crystal, symmetry, case, method, result
AlLiSiGeO6, P2, under biaxial strain of +0.5% in the (010) plane, HSE06, longest Li bond length in the first coordination shell 2.019 Å; lattice strain perpendicular to the (010) planes -0.716 %
AuLiH2S2, Pm, -, PBEsol, longest Li bond length in the first coordination shell 3.044 Å